DFT results

When SbMoN [P4/nmm] is calculated with DFT (PBEsol), the V/N is 16.6 Å³/atom.

We ran DFT (PBE) on Li2HfWO6 [R3] and found that its directionally averaged hole effective mass (harmonic mean) is 2.352 m_e.

When Sn2TeSe [Pmc21] (keeping the Ge2TeSe lattice) is calculated with rev-vdW-DF2, the average nearest-neighbor distance ⟨d_NN⟩ is 2.818 angstrom and the mean distance between the tin site and the 3 closest atoms is 2.873 angstrom.

We ran DFT (PBE) on YInGa4Al2N8 [Pm] and found that its calculated minimum direct energy gap is 1.522 eV.

We ran DFT (PBEsol) on GaBAs2 [P-4m2] and found that its calculated VBM–CBM gap is 0.32 eV.

We ran PET-MAD-S 1.6 (machine-learned potential) on NaLuAl4 [Pm] (remark: doubtful: it relaxed to a cell whose proportions differ from the given one's by over 8%) and found that its frequency of the lowest Γ-point optical mode (negative values denote imaginary frequencies) is 43.85 cm⁻¹.

We ran DFT (PBE) on BST50 [Imm2] ((010) biaxial strain, ε = +3.6%) and found that its longest Ba bond length in the first coordination shell is 3.174 angstrom and its ε_zz (z normal to the (010) plane) is -2.322 %.

We ran PET-OMAD-S (machine-learned potential) on cesium hexabromoselenate [Fm-3m] and found that its V/N is 33.8 Å³/atom.

When CsRbBi2F8 [P2/m] ((010) biaxial strain, ε = +1%) is calculated with DFT (LDA), the calculated minimum direct energy gap is 4.431 eV.

We ran DFT (PBEsol) on Cs2HgO2 [I4/mmm] ((001) biaxial strain, ε = -2%) and found that its calculated minimum direct energy gap is 2.136 eV.

When rock-salt ZrC [Fm-3m] is calculated with DFT (PBE), the electronic density of states near the Fermi level (within about 0.2 eV) is 0.153 states/eV per atom, the ⟨v_F⟩ is 5.581 10⁵ m/s, the isotropic shear modulus μ (Hill approximation) is 161.7 GPa, the Young's modulus (Voigt–Reuss–Hill average) is 391.1 GPa, the elastic stiffness c11 is 459.7 GPa and the elastic stiffness c12 is 106.7 GPa. Experiment gives it a shear modulus of 164.5 GPa, a Young's modulus of 402 GPa, a C11 of 472 GPa (rock salt, single crystal) and a C12 of 98.7 GPa (rock salt, single crystal).

We ran DFT (PBEsol) on AlBN2 [P3m1] (-3% uniaxial strain along [11-20]) and found that its electron band mass is 0.49 m_e.

When tungsten(VI) oxide [Cmcm] (under uniaxial strain of -1% in the [100] direction) is calculated with DFT (PBE) (remark: doubtful), the directionally averaged hole effective mass (harmonic mean) is 1.637 m_e.

When NbWTe4 [Pmn21] ((100) biaxial strain, ε = +1.2%) is calculated with PBE+D3(BJ), the unit cell dimension a is 3.481 angstrom, the length of lattice vector b is 6.543 angstrom, the c-axis length is 13.32 angstrom, the volumetric mass density is 8.614 g/cm^3, the average nearest-neighbor distance ⟨d_NN⟩ is 2.763 angstrom and the shortest Nb–neighbor distance in the first coordination shell is 2.757 angstrom.

When Hf2Zr2NbC3N2 [Imm2] (-3% biaxial strain in the (100) plane) is calculated with PET-OMat-S (machine-learned potential), the elastic strain energy is 37.95 meV per atom and the mean biaxial stress (tension positive) is -17.32 GPa.

We ran DFT (PBEsol) on InGaSe2 [Pmn21] and found that its E_f is -0.46 eV/atom.